Simulation summary

An O atom (bonded to 2 In and 1 Ga; 2.58 Å from the defect) at an O vacancy (charge +2; the missing O was bonded to 4 In and 1 Ga; nearest metals Ga at 2.2 Å, In at 2.2 Å, In at 2.4 Å, In at 2.5 Å and In at 2.6 Å) in amorphous In-Ga mixed oxide with a molar In-to-Ga ratio of 3:1 was studied in r²SCAN (remark: such values missed their lab check; a learned potential made the glass; includes a lasting rearrangement of the glass), where its ¹⁷O quadrupolar coupling constant C_Q equals 4.71 MHz and its ηQ equals 0.33.
SiMe4 adsorbed on hydroxylated monoclinic HfO2(-111), with 2.3 terminal OH and 2.3 bridging OH per nm² (coverage 0.76 per nm², intact) was studied in HSE06-D3//r²SCAN+rVV10 (remark: not checked against measurements), where its Ead (negative values indicate attraction to the surface) equals -0.77 eV.